When triclinic nickel metavanadate (+2% uniaxial strain along [001]) is calculated with PBEsol0, the calculated band gap is 3.57 eV. When SnGeSiN4 (space group P21/m) (-3% biaxial strain in the (001) plane, other dimensions held) is calculated with revPBE+D3(BJ), the calculated band gap is 2.48 eV.